{"formula": "Y₄AsO₄Cl", "sg": "P2/m", "case": "-0.5% [010] uniaxial strain", "xc": "r2SCAN", "unit cell dimension a [Å]": 6.618, "lattice parameter b [Å]": 3.820, "lattice constant c [Å]": 6.790, "crystal density [g/cm3]": 5.127, "mean distance to the closest neighbouring atom [Å]": 2.377, "shortest Y–neighbor distance in the first coordination shell [Å]": 2.227}